First-principles data

With DFT (r2SCAN), we obtain for YCuGa₂ in No. 63 a mean atomic volume of 17.6 Å3/atom.